DFT results

crystal  symmetry  system  functional  remark  result
Ni₂PdCo  R3m  -  PBEsol+DMFT  -  maximum PM-phase persistent d-shell moment 1.220 μ_B; max. instantaneous d moment 1.763 μ_B; quasi-particle mass in units of the bare band mass 2.669
Ni₂TiCa  P4/mmm  -  PBEsol+DMFT  -  maximum PM-phase persistent d-shell moment 0.133 μ_B; max. instantaneous d moment 1.649 μ_B; quasi-particle mass in units of the bare band mass 1.222
VTa₂CN₂  Cm  keeping the Ta₂NbCN₂ lattice  PBEsol+DMFT  -  maximum PM-phase persistent d-shell moment 0.267 μ_B; max. instantaneous d moment 1.724 μ_B; quasi-particle mass in units of the bare band mass 1.171
Mo₂WTaN₄  Amm2  -  PBEsol+DMFT  -  maximum PM-phase persistent d-shell moment 0.092 μ_B; max. instantaneous d moment 1.691 μ_B; quasi-particle mass in units of the bare band mass 1.073
RuCo3  R-3m  -  PBEsol+DMFT  -  maximum PM-phase persistent d-shell moment 0.892 μ_B; max. instantaneous d moment 1.668 μ_B; quasi-particle mass in units of the bare band mass 2.156
AlRhIrTa  I-4m2  -  PBEsol+DMFT  -  maximum PM-phase persistent d-shell moment 0.035 μ_B; max. instantaneous d moment 1.200 μ_B; quasi-particle mass in units of the bare band mass 1.028
VBaN₃  Cmcm  under 4 GPa pressure  PBEsol+DMFT  -  maximum PM-phase persistent d-shell moment 0.046 μ_B; max. instantaneous d moment 1.627 μ_B
Ca2CoO3  P-3m1  -  PBEsol+DMFT  -  maximum PM-phase persistent d-shell moment 2.889 μ_B; max. instantaneous d moment 2.910 μ_B
Mn₃V₂Ti  P4/mmm  keeping the TiNb₂Mn₃ lattice  PBEsol+DMFT  -  maximum PM-phase persistent d-shell moment 0.412 μ_B; max. instantaneous d moment 2.104 μ_B; quasi-particle mass in units of the bare band mass 1.470
VMg₂O₃  Immm  -  PBEsol+DMFT  -  maximum PM-phase persistent d-shell moment 2.906 μ_B; max. instantaneous d moment 2.982 μ_B
CrMo₃ZrHf  R3m  -  PBEsol+DMFT  -  maximum PM-phase persistent d-shell moment 0.245 μ_B; max. instantaneous d moment 2.089 μ_B; quasi-particle mass in units of the bare band mass 1.145
Nb2Co3Al  Cmmm  -  PBEsol+DMFT  -  maximum PM-phase persistent d-shell moment 0.314 μ_B; max. instantaneous d moment 1.738 μ_B; quasi-particle mass in units of the bare band mass 1.435
BaCoSiO6  P312  on the lattice of BaIrSiO6  PBEsol+DMFT  -  maximum PM-phase persistent d-shell moment 2.780 μ_B; max. instantaneous d moment 3.059 μ_B
PtNiZn₂Y₂Ge₄  C222  -  PBEsol+DMFT  -  maximum PM-phase persistent d-shell moment 0.015 μ_B; max. instantaneous d moment 0.951 μ_B; quasi-particle mass in units of the bare band mass 1.052
In₉MoNb₂  Fmmm  -  PBEsol+DMFT  -  maximum PM-phase persistent d-shell moment 0.695 μ_B; max. instantaneous d moment 1.931 μ_B; quasi-particle mass in units of the bare band mass 1.491
PdNi₅V₂  I4/mmm  -  PBEsol+DMFT  -  maximum PM-phase persistent d-shell moment 1.117 μ_B; max. instantaneous d moment 2.146 μ_B; quasi-particle mass in units of the bare band mass 1.868
Ti₂HgZnO₆  R3  -  PBEsol+DMFT  -  maximum PM-phase persistent d-shell moment 0.000 μ_B; max. instantaneous d moment 1.173 μ_B
Ti₂In₂O₇  C2/m  (001) biaxial strain, ε = -2%  PBEsol+DMFT  -  maximum PM-phase persistent d-shell moment 0.000 μ_B; max. instantaneous d moment 1.197 μ_B
CuSiO₃  Pmma  +3% uniaxial deformation along [010]  PBEsol+DMFT  not the ground state  maximum PM-phase persistent d-shell moment 0.861 μ_B; max. instantaneous d moment 0.939 μ_B
WMoN  Imma  -  PBEsol+DMFT  -  maximum PM-phase persistent d-shell moment 0.055 μ_B; max. instantaneous d moment 1.733 μ_B; quasi-particle mass in units of the bare band mass 1.087
NiCo₃  Pm-3m  under 6 GPa pressure  PBEsol+DMFT  -  maximum PM-phase persistent d-shell moment 0.875 μ_B; max. instantaneous d moment 1.635 μ_B; quasi-particle mass in units of the bare band mass 2.429
InTi₂P  P6₃/mmc  -  PBEsol+DMFT  -  maximum PM-phase persistent d-shell moment 0.103 μ_B; max. instantaneous d moment 1.645 μ_B; quasi-particle mass in units of the bare band mass 1.213
RuB₂  Pmmn  -  PBEsol+DMFT  -  maximum PM-phase persistent d-shell moment 0.000 μ_B; max. instantaneous d moment 1.504 μ_B; quasi-particle mass in units of the bare band mass 1.074
NiBa₃O₄  R-3c  -1.2% uniaxial deformation along [11-20]  PBEsol+DMFT  -  maximum PM-phase persistent d-shell moment 1.883 μ_B; max. instantaneous d moment 1.928 μ_B
InPtTi₆  Pm-3  -  PBEsol+DMFT  -  maximum PM-phase persistent d-shell moment 0.240 μ_B; max. instantaneous d moment 1.660 μ_B; quasi-particle mass in units of the bare band mass 1.240
Zn₂Ni₄ScYSr₂  C222  -  PBEsol+DMFT  -  maximum PM-phase persistent d-shell moment 0.038 μ_B; max. instantaneous d moment 0.936 μ_B; quasi-particle mass in units of the bare band mass 1.115
RhNa₂  Fm-3m  -  PBEsol+DMFT  -  maximum PM-phase persistent d-shell moment 0.898 μ_B; max. instantaneous d moment 1.041 μ_B; quasi-particle mass in units of the bare band mass 7.815
InRh₂Fe  P4/mmm  -4.5% uniaxial deformation along [100]  PBEsol+DMFT  -  maximum PM-phase persistent d-shell moment 2.972 μ_B; max. instantaneous d moment 3.106 μ_B
ilmenite-type TiZnO₃  R-3  -  PBEsol+DMFT  -  maximum PM-phase persistent d-shell moment 0.051 μ_B; max. instantaneous d moment 1.172 μ_B
TiC  I4/mmm  -  PBEsol+DMFT  -  maximum PM-phase persistent d-shell moment 0.032 μ_B; max. instantaneous d moment 1.484 μ_B; quasi-particle mass in units of the bare band mass 1.038
InCoPt₂  P4/mmm  keeping the Pt₂AuIn lattice  PBEsol+DMFT  -  maximum PM-phase persistent d-shell moment 1.912 μ_B; max. instantaneous d moment 2.001 μ_B
Ni3InSn2  P6/mmm  +1.5% biaxial strain in the (0001) plane  PBEsol+DMFT  -  maximum PM-phase persistent d-shell moment 0.034 μ_B; max. instantaneous d moment 0.962 μ_B; quasi-particle mass in units of the bare band mass 1.233